DFT results

We ran r²SCAN+U on triclinic Ag3CuO6 in No. 1 and found that its density is 6.76 g/cm³ and its energy above competing phases is 86 meV/atom. When trigonal Sb2As in No. 164 is calculated with r²SCAN+rVV10, the density is 6.87 g/cm³, the energy above competing phases is 84 meV/atom, the cohesive energy is 2.81 eV/atom and the states at Fermi level is 0.44 per eV per atom. We ran the bands' velocities (r²SCAN, with PBEsol's spin-orbit correction) on rhombohedral Sc2SbSe in No. 166 (spin-orbit: if heavy) and found that its plasma energy in r2SCAN, with any correction for spin-orbit coupling is 4.13 eV. When AcCrO4 in P21/c is calculated with r²SCAN+U, the shear modulus is 42 GPa and the Young's modulus is 110 GPa. We ran r²SCAN on the (010) facet of orthorhombic Y3Ta3OsIr4PtSb6 in No. 25 and found that its surface energy is 1.5 J/m2. We ran r²SCAN on monoclinic Y2Ta3Ge4 in No. 14 and found that its shear modulus is 93 GPa and its Young's modulus is 230 GPa. When InGaTe2 in P63mc is calculated with r²SCAN, the calculated band gap is 0.7 eV. We ran GGA-PBEsol on Ti6Sb2O in P-3m1 and found that its formation energy is -1.0 eV/atom.